Au7Zn (space group P2/m, monoclinic) by PBE => calculated band gap 0.00 eV